Calculated properties

CuAg (space group C2/m) was studied in DFT-r2SCAN, where its minimum interatomic distance equals 2.486 Å.
Within DFT-PBEsol, beta-gallium oxide is found to have a minimum interatomic distance of 1.838 Å.
VNbO$_{5}$ (space group Cm) was studied in DFT-r2SCAN, where its minimum interatomic distance equals 1.583 Å.
GaPN2O (space group Cm) was studied in DFT-PBEsol, where its minimum interatomic distance equals 1.567 Å.
The (001) surface of KO4Br (space group I41/a) (13.0 Å film) was studied in DFT-PBEsol (remark: doubtful), where its minimum interatomic distance equals 1.651 Å.
Within DFT-PBE, ZnSeO$_{4}$ (zinc selenate) (space group P2/c) is found to have a minimum interatomic distance of 1.728 Å.
SnAl$_{2}$CdSb$_{4}$ (space group Cm) was studied in DFT-PBEsol, where its minimum interatomic distance equals 2.647 Å.
CuInF4 (space group C2/m) was studied in DFT-PBEsol, where its minimum interatomic distance equals 1.931 Å.
monoclinic In2GaAlP4 (space group Cm) was studied in DFT-PBEsol, where its minimum interatomic distance equals 2.359 Å.
InTe (space group C2/m) was studied in DFT-PBEsol, where its minimum interatomic distance equals 2.823 Å.
Within DFT-PBEsol, GaInPAs (space group Pm) is found to have a minimum interatomic distance of 2.354 Å.
Pb$_{2}$SSe (space group P2/m) was studied in DFT-PBEsol, where its minimum interatomic distance equals 2.952 Å.
Within DFT-PBE, NbHf$_{3}$N$_{4}$ (space group C2/m) is found to have a minimum interatomic distance of 2.212 Å.
The (11$\bar{2}$0) face of LiNbO3-type lithium tantalate (thickness t = 10.3 Å) was studied in DFT-PBEsol (remark: doubtful), where its minimum interatomic distance equals 1.781 Å.
Within DFT-PBE, ZnMg$_{5}$O$_{6}$ (space group C2/m) is found to have a minimum interatomic distance of 2.110 Å.
NbTiO$_{4}$ (space group P2$_{1}$/c) was studied in DFT-PBE, where its minimum interatomic distance equals 2.000 Å.
MoWSi$_{4}$ (space group P2$_{1}$/m) was studied in DFT-PBEsol, where its minimum interatomic distance equals 2.582 Å.
PdNi5 (space group P2/m) was studied in DFT-PBEsol, where its minimum interatomic distance equals 2.420 Å.
SnGeTe2 (space group Cm) was studied in DFT-PBEsol, where its minimum interatomic distance equals 2.860 Å.
Within DFT-r2SCAN, monoclinic NaOH (space group P21/m) is found to have a minimum interatomic distance of 0.962 Å.
Within DFT (LDA), GeSi$_{2}$N$_{4}$ (space group P2$_{1}$/m) is found to have a minimum interatomic distance of 1.720 Å.
SnCdLa$_{2}$O$_{6}$ (space group P2$_{1}$/c) was studied in DFT-PBEsol, where its minimum interatomic distance equals 2.009 Å.
In$_{3}$NPAs (space group Cm) was studied in DFT-r2SCAN, where its minimum interatomic distance equals 2.175 Å.
Within DFT-PBE, WAs$_{2}$ (tungsten diarsenide) (space group C2/m) is found to have a minimum interatomic distance of 2.470 Å.